Relaxed structures from a DFT study of an ordered alloy with Cr on 1 of 8 Ti sites in TiN (Fm-3m); neutral Ti7CrN8 cell of symmetry Fm-3m, in tension along [100]

They can include metastable forms, forms that only their symmetry keeps from distorting, and reference structures, such as a clean host or a free molecule. Many lattices were held, and may come from another functional.

The crystal with its guest (Ti7CrN8, net moment 1 μB), relaxed in r2SCAN with its tensile strain held at 1% and its other strains free:
{"group": "I4/mmm", "cell": {"a": 5.959, "c": 8.527}, "sites": [["Cr", "2a", 0, 0, 0], ["N", "4d", 0, 0.5, 0.25], ["N", "4e", 0, 0, 0.2478], ["N", "8h", 0.248, 0.248, 0], ["Ti", "2b", 0, 0, 0.5], ["Ti", "4c", 0, 0.5, 0], ["Ti", "8f", 0.25, 0.25, 0.25]]}

The crystal with its guest (Ti7CrN8, net moment 1 μB), relaxed in r2SCAN with its tensile strain held at 2.5% and its other strains free:
{"group": "I4/mmm", "cell": {"a": 5.944, "c": 8.653}, "sites": [["Cr", "2a", 0, 0, 0], ["N", "4d", 0, 0.5, 0.25], ["N", "4e", 0, 0, 0.2476], ["N", "8h", 0.248, 0.248, 0], ["Ti", "2b", 0, 0, 0.5], ["Ti", "4c", 0, 0.5, 0], ["Ti", "8f", 0.25, 0.25, 0.25]]}

The crystal with its guest (Ti7CrN8, net moment 1.1 μB), relaxed in r2SCAN with its tensile strain held at 5% and its other strains free:
{"group": "I4/mmm", "cell": {"a": 5.921, "c": 8.864}, "sites": [["Cr", "2a", 0, 0, 0], ["N", "4d", 0, 0.5, 0.25], ["N", "4e", 0, 0, 0.2476], ["N", "8h", 0.2482, 0.2482, 0], ["Ti", "2b", 0, 0, 0.5], ["Ti", "4c", 0, 0.5, 0], ["Ti", "8f", 0.25, 0.25, 0.25]]}

The crystal with its guest (Ti7CrN8, net moment 1.1 μB), relaxed in r2SCAN with its tensile strain held at 6.25% and its other strains free:
{"group": "I4/mmm", "cell": {"a": 5.91, "c": 8.97}, "sites": [["Cr", "2a", 0, 0, 0], ["N", "4d", 0, 0.5, 0.25], ["N", "4e", 0, 0, 0.2485], ["N", "8h", 0.2484, 0.2484, 0], ["Ti", "2b", 0, 0, 0.5], ["Ti", "4c", 0, 0.5, 0], ["Ti", "8f", 0.25, 0.25, 0.25]]}

The crystal with its guest (Ti7CrN8, net moment 2 μB), relaxed in r2SCAN with its tensile strain held at 8.35% and its other strains free:
{"group": "I4/mmm", "cell": {"a": 5.89, "c": 9.147}, "sites": [["Cr", "2a", 0, 0, 0], ["N", "4d", 0, 0.5, 0.25], ["N", "4e", 0, 0, 0.2595], ["N", "8h", 0.2492, 0.2492, 0], ["Ti", "2b", 0, 0, 0.5], ["Ti", "4c", 0, 0.5, 0], ["Ti", "8f", 0.25, 0.25, 0.25]]}

The crystal with its guest (Ti7CrN8, net moment 1.8 μB), relaxed in r2SCAN with its tensile strain held at 7.93% and its other strains free:
{"group": "I4/mmm", "cell": {"a": 5.894, "c": 9.112}, "sites": [["Cr", "2a", 0, 0, 0], ["N", "4d", 0, 0.5, 0.25], ["N", "4e", 0, 0, 0.2574], ["N", "8h", 0.249, 0.249, 0], ["Ti", "2b", 0, 0, 0.5], ["Ti", "4c", 0, 0.5, 0], ["Ti", "8f", 0.25, 0.25, 0.25]]}

The crystal with its guest (Ti7CrN8, net moment 1.6 μB), relaxed in r2SCAN with its tensile strain held at 7.71% and its other strains free:
{"group": "I4/mmm", "cell": {"a": 5.896, "c": 9.093}, "sites": [["Cr", "2a", 0, 0, 0], ["N", "4d", 0, 0.5, 0.25], ["N", "4e", 0, 0, 0.2546], ["N", "8h", 0.2489, 0.2489, 0], ["Ti", "2b", 0, 0, 0.5], ["Ti", "4c", 0, 0.5, 0], ["Ti", "8f", 0.25, 0.25, 0.25]]}

The crystal with its guest (Ti7CrN8, net moment 1.5 μB), relaxed in r2SCAN with its tensile strain held at 7.5% and its other strains free:
{"group": "I4/mmm", "cell": {"a": 5.898, "c": 9.075}, "sites": [["Cr", "2a", 0, 0, 0], ["N", "4d", 0, 0.5, 0.25], ["N", "4e", 0, 0, 0.2534], ["N", "8h", 0.2488, 0.2488, 0], ["Ti", "2b", 0, 0, 0.5], ["Ti", "4c", 0, 0.5, 0], ["Ti", "8f", 0.25, 0.25, 0.25]]}

The crystal with its guest (Ti7CrN8, net moment 1.2 μB), relaxed in r2SCAN with its tensile strain held at 7.04% and its other strains free:
{"group": "I4/mmm", "cell": {"a": 5.903, "c": 9.036}, "sites": [["Cr", "2a", 0, 0, 0], ["N", "4d", 0, 0.5, 0.25], ["N", "4e", 0, 0, 0.2495], ["N", "8h", 0.2486, 0.2486, 0], ["Ti", "2b", 0, 0, 0.5], ["Ti", "4c", 0, 0.5, 0], ["Ti", "8f", 0.25, 0.25, 0.25]]}

The crystal with its guest (Ti7CrN8, net moment 2.4 μB), relaxed in r2SCAN with its tensile strain held at 10% and its other strains free:
{"group": "I4/mmm", "cell": {"a": 5.873, "c": 9.286}, "sites": [["Cr", "2a", 0, 0, 0], ["N", "4d", 0, 0.5, 0.25], ["N", "4e", 0, 0, 0.2642], ["N", "8h", 0.2493, 0.2493, 0], ["Ti", "2b", 0, 0, 0.5], ["Ti", "4c", 0, 0.5, 0], ["Ti", "8f", 0.25, 0.25, 0.25]]}

The crystal with its guest (Ti7CrN8, net moment 2.5 μB), relaxed in r2SCAN with its tensile strain held at 12.5% and its other strains free:
{"group": "I4/mmm", "cell": {"a": 5.855, "c": 9.497}, "sites": [["Cr", "2a", 0, 0, 0], ["N", "4d", 0, 0.5, 0.25], ["N", "4e", 0, 0, 0.2676], ["N", "8h", 0.2493, 0.2493, 0], ["Ti", "2b", 0, 0, 0.5], ["Ti", "4c", 0, 0.5, 0], ["Ti", "8f", 0.25, 0.25, 0.25]]}

The crystal with its guest (Ti7CrN8, net moment 2.4 μB), relaxed in r2SCAN with its tensile strain held at 15% and its other strains free:
{"group": "I4/mmm", "cell": {"a": 5.837, "c": 9.708}, "sites": [["Cr", "2a", 0, 0, 0], ["N", "4d", 0, 0.5, 0.25], ["N", "4e", 0, 0, 0.27], ["N", "8h", 0.2492, 0.2492, 0], ["Ti", "2b", 0, 0, 0.5], ["Ti", "4c", 0, 0.5, 0], ["Ti", "8f", 0.25, 0.25, 0.25]]}

The crystal with its guest (Ti7CrN8, net moment 2.4 μB), relaxed in r2SCAN with its tensile strain held at 17.5% and its other strains free:
{"group": "I4/mmm", "cell": {"a": 5.82, "c": 9.919}, "sites": [["Cr", "2a", 0, 0, 0], ["N", "4d", 0, 0.5, 0.25], ["N", "4e", 0, 0, 0.2712], ["N", "8h", 0.2493, 0.2493, 0], ["Ti", "2b", 0, 0, 0.5], ["Ti", "4c", 0, 0.5, 0], ["Ti", "8f", 0.25, 0.25, 0.25]]}

The crystal with its guest (Ti7CrN8, net moment 2.2 μB), relaxed in r2SCAN with its tensile strain held at 22.5% and its other strains free:
{"group": "I4/mmm", "cell": {"a": 5.79, "c": 10.342}, "sites": [["Cr", "2a", 0, 0, 0], ["N", "4d", 0, 0.5, 0.25], ["N", "4e", 0, 0, 0.2741], ["N", "8h", 0.2495, 0.2495, 0], ["Ti", "2b", 0, 0, 0.5], ["Ti", "4c", 0, 0.5, 0], ["Ti", "8f", 0.25, 0.25, 0.25]]}

The crystal with its guest (Ti7CrN8, net moment 2.2 μB), relaxed in r2SCAN with its tensile strain held at 25% and its other strains free:
{"group": "I4/mmm", "cell": {"a": 5.776, "c": 10.553}, "sites": [["Cr", "2a", 0, 0, 0], ["N", "4d", 0, 0.5, 0.25], ["N", "4e", 0, 0, 0.275], ["N", "8h", 0.2497, 0.2497, 0], ["Ti", "2b", 0, 0, 0.5], ["Ti", "4c", 0, 0.5, 0], ["Ti", "8f", 0.25, 0.25, 0.25]]}

The crystal with its guest (Ti7CrN8, net moment 2.3 μB), relaxed in r2SCAN with its tensile strain held at 20% and its other strains free:
{"group": "I4/mmm", "cell": {"a": 5.804, "c": 10.13}, "sites": [["Cr", "2a", 0, 0, 0], ["N", "4d", 0, 0.5, 0.25], ["N", "4e", 0, 0, 0.2727], ["N", "8h", 0.2494, 0.2494, 0], ["Ti", "2b", 0, 0, 0.5], ["Ti", "4c", 0, 0.5, 0], ["Ti", "8f", 0.25, 0.25, 0.25]]}

The crystal with its guest (Ti7CrN8, net moment 1 μB), relaxed in r2SCAN with the lattice free:
{"group": "Fm-3m", "cell": {"a": 8.442}, "sites": [["Cr", "4a", 0, 0, 0], ["N", "8c", 0.25, 0.25, 0.25], ["N", "24e", 0, 0, 0.2479], ["Ti", "4b", 0, 0, 0.5], ["Ti", "24d", 0, 0.25, 0.25]]}

The crystal with its guest (Ti7CrN8, net moment 0.9 μB), relaxed in PBEsol with the lattice free:
{"group": "Fm-3m", "cell": {"a": 8.366}, "sites": [["Cr", "4a", 0, 0, 0], ["N", "8c", 0.25, 0.25, 0.25], ["N", "24e", 0, 0, 0.2488], ["Ti", "4b", 0, 0, 0.5], ["Ti", "24d", 0, 0.25, 0.25]]}

The crystal with its guest (Ti7CrN8, net moment 0.9 μB), relaxed in PBEsol with its tensile strain held at 1% and its other strains free:
{"group": "I4/mmm", "cell": {"a": 5.906, "c": 8.45}, "sites": [["Cr", "2a", 0, 0, 0], ["N", "4d", 0, 0.5, 0.25], ["N", "4e", 0, 0, 0.2488], ["N", "8h", 0.2488, 0.2488, 0], ["Ti", "2b", 0, 0, 0.5], ["Ti", "4c", 0, 0.5, 0], ["Ti", "8f", 0.25, 0.25, 0.25]]}

The crystal with its guest (Ti7CrN8, net moment 0.9 μB), relaxed in PBEsol with its tensile strain held at 2.5% and its other strains free:
{"group": "I4/mmm", "cell": {"a": 5.892, "c": 8.576}, "sites": [["Cr", "2a", 0, 0, 0], ["N", "4d", 0, 0.5, 0.25], ["N", "4e", 0, 0, 0.2489], ["N", "8h", 0.2488, 0.2488, 0], ["Ti", "2b", 0, 0, 0.5], ["Ti", "4c", 0, 0.5, 0], ["Ti", "8f", 0.25, 0.25, 0.25]]}

The crystal with its guest (Ti7CrN8, net moment 1 μB), relaxed in PBEsol with its tensile strain held at 5% and its other strains free:
{"group": "I4/mmm", "cell": {"a": 5.871, "c": 8.785}, "sites": [["Cr", "2a", 0, 0, 0], ["N", "4d", 0, 0.5, 0.25], ["N", "4e", 0, 0, 0.2492], ["N", "8h", 0.2488, 0.2488, 0], ["Ti", "2b", 0, 0, 0.5], ["Ti", "4c", 0, 0.5, 0], ["Ti", "8f", 0.25, 0.25, 0.25]]}

The crystal with its guest (Ti7CrN8, net moment 1.2 μB), relaxed in PBEsol with its tensile strain held at 7.5% and its other strains free:
{"group": "I4/mmm", "cell": {"a": 5.851, "c": 8.994}, "sites": [["Cr", "2a", 0, 0, 0], ["N", "4d", 0, 0.5, 0.25], ["N", "4e", 0, 0, 0.2502], ["N", "8h", 0.2488, 0.2488, 0], ["Ti", "2b", 0, 0, 0.5], ["Ti", "4c", 0, 0.5, 0], ["Ti", "8f", 0.25, 0.25, 0.25]]}

The crystal with its guest (Ti7CrN8, net moment 1.8 μB), relaxed in PBEsol with its tensile strain held at 10% and its other strains free:
{"group": "I4/mmm", "cell": {"a": 5.833, "c": 9.203}, "sites": [["Cr", "2a", 0, 0, 0], ["N", "4d", 0, 0.5, 0.25], ["N", "4e", 0, 0, 0.2572], ["N", "8h", 0.2485, 0.2485, 0], ["Ti", "2b", 0, 0, 0.5], ["Ti", "4c", 0, 0.5, 0], ["Ti", "8f", 0.25, 0.25, 0.25]]}

The crystal with its guest (Ti7CrN8, net moment 1.5 μB), relaxed in PBEsol with its tensile strain held at 8.75% and its other strains free:
{"group": "I4/mmm", "cell": {"a": 5.842, "c": 9.098}, "sites": [["Cr", "2a", 0, 0, 0], ["N", "4d", 0, 0.5, 0.25], ["N", "4e", 0, 0, 0.2534], ["N", "8h", 0.2486, 0.2486, 0], ["Ti", "2b", 0, 0, 0.5], ["Ti", "4c", 0, 0.5, 0], ["Ti", "8f", 0.25, 0.25, 0.25]]}

The crystal with its guest (Ti7CrN8, net moment 2.2 μB), relaxed in PBEsol with its tensile strain held at 12.5% and its other strains free:
{"group": "I4/mmm", "cell": {"a": 5.813, "c": 9.412}, "sites": [["Cr", "2a", 0, 0, 0], ["N", "4d", 0, 0.5, 0.25], ["N", "4e", 0, 0, 0.2649], ["N", "8h", 0.2481, 0.2481, 0], ["Ti", "2b", 0, 0, 0.5], ["Ti", "4c", 0, 0.5, 0], ["Ti", "8f", 0.25, 0.25, 0.25]]}

The crystal with its guest (Ti7CrN8, net moment 2.4 μB), relaxed in PBEsol with its tensile strain held at 15% and its other strains free:
{"group": "I4/mmm", "cell": {"a": 5.794, "c": 9.621}, "sites": [["Cr", "2a", 0, 0, 0], ["N", "4d", 0, 0.5, 0.25], ["N", "4e", 0, 0, 0.2688], ["N", "8h", 0.248, 0.248, 0], ["Ti", "2b", 0, 0, 0.5], ["Ti", "4c", 0, 0.5, 0], ["Ti", "8f", 0.25, 0.25, 0.25]]}

The crystal with its guest (Ti7CrN8, net moment 2.3 μB), relaxed in PBEsol with its tensile strain held at 20% and its other strains free:
{"group": "I4/mmm", "cell": {"a": 5.761, "c": 10.04}, "sites": [["Cr", "2a", 0, 0, 0], ["N", "4d", 0, 0.5, 0.25], ["N", "4e", 0, 0, 0.2738], ["N", "8h", 0.2479, 0.2479, 0], ["Ti", "2b", 0, 0, 0.5], ["Ti", "4c", 0, 0.5, 0], ["Ti", "8f", 0.25, 0.25, 0.25]]}

The crystal with its guest (Ti7CrN8, net moment 2.3 μB), relaxed in PBEsol with its tensile strain held at 22.5% and its other strains free:
{"group": "I4/mmm", "cell": {"a": 5.749, "c": 10.249}, "sites": [["Cr", "2a", 0, 0, 0], ["N", "4d", 0, 0.5, 0.25], ["N", "4e", 0, 0, 0.2751], ["N", "8h", 0.2479, 0.2479, 0], ["Ti", "2b", 0, 0, 0.5], ["Ti", "4c", 0, 0.5, 0], ["Ti", "8f", 0.25, 0.25, 0.25]]}

The crystal with its guest (Ti7CrN8, net moment 2.4 μB), relaxed in PBEsol with its tensile strain held at 17.5% and its other strains free:
{"group": "I4/mmm", "cell": {"a": 5.778, "c": 9.831}, "sites": [["Cr", "2a", 0, 0, 0], ["N", "4d", 0, 0.5, 0.25], ["N", "4e", 0, 0, 0.2714], ["N", "8h", 0.2479, 0.2479, 0], ["Ti", "2b", 0, 0, 0.5], ["Ti", "4c", 0, 0.5, 0], ["Ti", "8f", 0.25, 0.25, 0.25]]}

The crystal with its guest (Ti7CrN8, net moment 0.9 μB), relaxed in RPBE with the lattice free:
{"group": "Fm-3m", "cell": {"a": 8.513}, "sites": [["Cr", "4a", 0, 0, 0], ["N", "8c", 0.25, 0.25, 0.25], ["N", "24e", 0, 0, 0.2488], ["Ti", "4b", 0, 0, 0.5], ["Ti", "24d", 0, 0.25, 0.25]]}

The crystal with its guest (Ti7CrN8, net moment 0.9 μB), relaxed in RPBE with its tensile strain held at 1% and its other strains free:
{"group": "I4/mmm", "cell": {"a": 6.008, "c": 8.598}, "sites": [["Cr", "2a", 0, 0, 0], ["N", "4d", 0, 0.5, 0.25], ["N", "4e", 0, 0, 0.2488], ["N", "8h", 0.2488, 0.2488, 0], ["Ti", "2b", 0, 0, 0.5], ["Ti", "4c", 0, 0.5, 0], ["Ti", "8f", 0.25, 0.25, 0.25]]}

The crystal with its guest (Ti7CrN8, net moment 1 μB), relaxed in RPBE with its tensile strain held at 2.5% and its other strains free:
{"group": "I4/mmm", "cell": {"a": 5.993, "c": 8.726}, "sites": [["Cr", "2a", 0, 0, 0], ["N", "4d", 0, 0.5, 0.25], ["N", "4e", 0, 0, 0.2489], ["N", "8h", 0.2489, 0.2489, 0], ["Ti", "2b", 0, 0, 0.5], ["Ti", "4c", 0, 0.5, 0], ["Ti", "8f", 0.25, 0.25, 0.25]]}

The crystal with its guest (Ti7CrN8, net moment 1.2 μB), relaxed in RPBE with its tensile strain held at 5% and its other strains free:
{"group": "I4/mmm", "cell": {"a": 5.97, "c": 8.939}, "sites": [["Cr", "2a", 0, 0, 0], ["N", "4d", 0, 0.5, 0.25], ["N", "4e", 0, 0, 0.2496], ["N", "8h", 0.2489, 0.2489, 0], ["Ti", "2b", 0, 0, 0.5], ["Ti", "4c", 0, 0.5, 0], ["Ti", "8f", 0.25, 0.25, 0.25]]}

The crystal with its guest (Ti7CrN8, net moment 1.7 μB), relaxed in RPBE with its tensile strain held at 7.5% and its other strains free:
{"group": "I4/mmm", "cell": {"a": 5.947, "c": 9.152}, "sites": [["Cr", "2a", 0, 0, 0], ["N", "4d", 0, 0.5, 0.25], ["N", "4e", 0, 0, 0.2553], ["N", "8h", 0.249, 0.249, 0], ["Ti", "2b", 0, 0, 0.5], ["Ti", "4c", 0, 0.5, 0], ["Ti", "8f", 0.25, 0.25, 0.25]]}

The crystal with its guest (Ti7CrN8, net moment 2.2 μB), relaxed in RPBE with its tensile strain held at 10% and its other strains free:
{"group": "I4/mmm", "cell": {"a": 5.925, "c": 9.365}, "sites": [["Cr", "2a", 0, 0, 0], ["N", "4d", 0, 0.5, 0.25], ["N", "4e", 0, 0, 0.2626], ["N", "8h", 0.2488, 0.2488, 0], ["Ti", "2b", 0, 0, 0.5], ["Ti", "4c", 0, 0.5, 0], ["Ti", "8f", 0.25, 0.25, 0.25]]}

The crystal with its guest (Ti7CrN8, net moment 2.4 μB), relaxed in RPBE with its tensile strain held at 12.5% and its other strains free:
{"group": "I4/mmm", "cell": {"a": 5.903, "c": 9.577}, "sites": [["Cr", "2a", 0, 0, 0], ["N", "4d", 0, 0.5, 0.25], ["N", "4e", 0, 0, 0.2668], ["N", "8h", 0.2487, 0.2487, 0], ["Ti", "2b", 0, 0, 0.5], ["Ti", "4c", 0, 0.5, 0], ["Ti", "8f", 0.25, 0.25, 0.25]]}

The crystal with its guest (Ti7CrN8, net moment 2.4 μB), relaxed in RPBE with its tensile strain held at 15% and its other strains free:
{"group": "I4/mmm", "cell": {"a": 5.884, "c": 9.79}, "sites": [["Cr", "2a", 0, 0, 0], ["N", "4d", 0, 0.5, 0.25], ["N", "4e", 0, 0, 0.2695], ["N", "8h", 0.2487, 0.2487, 0], ["Ti", "2b", 0, 0, 0.5], ["Ti", "4c", 0, 0.5, 0], ["Ti", "8f", 0.25, 0.25, 0.25]]}

The crystal with its guest (Ti7CrN8, net moment 2.3 μB), relaxed in RPBE with its tensile strain held at 20% and its other strains free:
{"group": "I4/mmm", "cell": {"a": 5.851, "c": 10.216}, "sites": [["Cr", "2a", 0, 0, 0], ["N", "4d", 0, 0.5, 0.25], ["N", "4e", 0, 0, 0.2723], ["N", "8h", 0.2488, 0.2488, 0], ["Ti", "2b", 0, 0, 0.5], ["Ti", "4c", 0, 0.5, 0], ["Ti", "8f", 0.25, 0.25, 0.25]]}

The crystal with its guest (Ti7CrN8, net moment 2.3 μB), relaxed in RPBE with its tensile strain held at 22.5% and its other strains free:
{"group": "I4/mmm", "cell": {"a": 5.837, "c": 10.429}, "sites": [["Cr", "2a", 0, 0, 0], ["N", "4d", 0, 0.5, 0.25], ["N", "4e", 0, 0, 0.2737], ["N", "8h", 0.2489, 0.2489, 0], ["Ti", "2b", 0, 0, 0.5], ["Ti", "4c", 0, 0.5, 0], ["Ti", "8f", 0.25, 0.25, 0.25]]}

The crystal with its guest (Ti7CrN8, net moment 2.4 μB), relaxed in RPBE with its tensile strain held at 17.5% and its other strains free:
{"group": "I4/mmm", "cell": {"a": 5.867, "c": 10.003}, "sites": [["Cr", "2a", 0, 0, 0], ["N", "4d", 0, 0.5, 0.25], ["N", "4e", 0, 0, 0.2712], ["N", "8h", 0.2488, 0.2488, 0], ["Ti", "2b", 0, 0, 0.5], ["Ti", "4c", 0, 0.5, 0], ["Ti", "8f", 0.25, 0.25, 0.25]]}
